Computed values

With DFT-r2SCAN, we obtain for Ba<sub>3</sub>Au<sub>3</sub>In<sub>8</sub> (Immm) an absorption cross section per particle volume (C<sub>abs</sub>/V) for a small sphere immersed in water, 400 to 700 nm of 15 μm²/μm³ and an absorption cross section per particle volume (C<sub>abs</sub>/V) for a small sphere immersed in water, 700 to 1350 nm of 4.4 μm²/μm³.
With DFT-r2SCAN, we obtain for MnAgZn<sub>4</sub> (P4/mmm) an absorption cross section per particle volume (C<sub>abs</sub>/V) for a small sphere immersed in water, 400 to 700 nm of 13 μm²/μm³ and an absorption cross section per particle volume (C<sub>abs</sub>/V) for a small sphere immersed in water, 700 to 1350 nm of 3.9 μm²/μm³.
With DFT-r2SCAN, we obtain for CsMn(CN)3 (Fm-3m) an absorption cross section per particle volume (C<sub>abs</sub>/V) for a small sphere immersed in water, 400 to 700 nm of 0.74 μm²/μm³ and an absorption cross section per particle volume (C<sub>abs</sub>/V) for a small sphere immersed in water, 700 to 1350 nm of 11 μm²/μm³.
With DFT-r2SCAN, we obtain for NiPd<sub>5</sub>Se<sub>8</sub> (F-43m) an absorption cross section per particle volume (C<sub>abs</sub>/V) for a small sphere immersed in water, 400 to 700 nm of 20 μm²/μm³ and an absorption cross section per particle volume (C<sub>abs</sub>/V) for a small sphere immersed in water, 700 to 1350 nm of 4.6 μm²/μm³.
With DFT-r2SCAN, we obtain for LaPd4S2 (P42/mnm) an absorption cross section per particle volume (C<sub>abs</sub>/V) for a small sphere immersed in water, 400 to 700 nm of 15 μm²/μm³ and an absorption cross section per particle volume (C<sub>abs</sub>/V) for a small sphere immersed in water, 700 to 1350 nm of 3.5 μm²/μm³.
With DFT-r2SCAN, we obtain for La<sub>6</sub>RhPt<sub>5</sub> (C2/m) an absorption cross section per particle volume (C<sub>abs</sub>/V) for a small sphere immersed in water, 400 to 700 nm of 17 μm²/μm³ and an absorption cross section per particle volume (C<sub>abs</sub>/V) for a small sphere immersed in water, 700 to 1350 nm of 5.3 μm²/μm³.
Calculations on Rh4Pd5Si4 (I4/m) with DFT-r2SCAN yield an absorption cross section per particle volume (C<sub>abs</sub>/V) for a small sphere immersed in water, 400 to 700 nm of 18 μm²/μm³ and an absorption cross section per particle volume (C<sub>abs</sub>/V) for a small sphere immersed in water, 700 to 1350 nm of 5.3 μm²/μm³.
With DFT-r2SCAN, we obtain for Ni<sub>2</sub>Cu (I4/mmm) an absorption cross section per particle volume (C<sub>abs</sub>/V) for a small sphere immersed in water, 400 to 700 nm of 16 μm²/μm³ and an absorption cross section per particle volume (C<sub>abs</sub>/V) for a small sphere immersed in water, 700 to 1350 nm of 3.1 μm²/μm³.